Computed values

AgGaI<sub>4</sub> (I-4) | GW (G0W0 from r²SCAN) | calculated band gap: 4.26 eV
NbNi<sub>4</sub>Ga (C2/m), -1% (010) biaxial strain | HSE (remark: doubtful: it relaxed to a cell whose proportions differ from the given one's by over 8%) | calculated band gap: 0.00 eV
SnPb<sub>3</sub>F<sub>4</sub>Br<sub>4</sub> (Cm), +1.6% strain applied along the [010] axis | optB88-vdW (remark: doubtful: the cells may differ in a second way, such as a distortion that only some of them made, so their differences needn't come from the stated change) | volume: 28.0 Å³ per atom
In<sub>4</sub>BSb<sub>5</sub> (Imm2), +1% (001) biaxial strain | r²SCAN+D4+SOC | volume: 31.2 Å³ per atom
Hf<sub>2</sub>Au<sub>3</sub>Cu (P4mm) | GGA-PBEsol (remark: without LO-TO splitting) | top optical phonon: 173 cm⁻¹
Y3GaN (Pm-3m), -0.8% uniaxial strain along [001] | r²SCAN | resistivity from phonons at 300 K (in the basal plane): 27.02 μΩ cm | resistivity from phonons at 300 K (along c): 27.16 μΩ cm | electron-phonon coupling constant λ: 0.243 | electrons' mean free path at 300 K: 8.638 nm
ferroelectric LiNbO<sub>3</sub>, -0.5% (11-20) biaxial strain | GGA-PBEsol | lowest optical phonon at the zone centre (negative if imaginary): 147.8 cm⁻¹
As<sub>2</sub>S<sub>3</sub> (Pnma) | GW (G0W0 from r²SCAN) | calculated band gap: 1.76 eV [measured: As2S3 (amorphous): optical gap 2.32 eV (300 K, liquid quenched)]
Ta<sub>3</sub>NbCr<sub>2</sub> (P4/mmm) | SevenNet-0 (machine-learned potential) | lowest optical phonon at the zone centre (negative if imaginary): 55.69 cm⁻¹
LuLiSSe (R-3m) | PET-OMAD-S (machine-learned potential) | lowest optical phonon at the zone centre (negative if imaginary): 52.26 cm⁻¹
Cd<sub>3</sub>HgSeTe<sub>3</sub> (R3m) | GGA-PBEsol | shear modulus (Hill average): 14.10 GPa | Young's modulus (Hill average): 38.16 GPa | elastic constant C11: 66.52 GPa | elastic constant C12: 33.96 GPa | elastic constant C13: 29.64 GPa | elastic constant C33: 69.79 GPa
K5AuBr4 (C2/m) | r²SCAN | energy of formation: -1.71 eV per atom
ZrNiAl (P63/mmc) | GGA-PBEsol | volume: 15.5 Å³ per atom
HfMoN2 (Pmma) | r²SCAN+SOC | volume: 10.8 Å³ per atom
Ca<sub>3</sub>Nb<sub>2</sub>O<sub>8</sub> (R-3m) | r²SCAN+rVV10 | energy of formation: -3.14 eV per atom
α-PtO<sub>2</sub> (P6<sub>3</sub>mc), +2% (0001) biaxial strain | DFT-LDA | energy relative to the unstrained cell: 12.84 meV/atom | mean in-plane stress, positive in tension: 9.169 GPa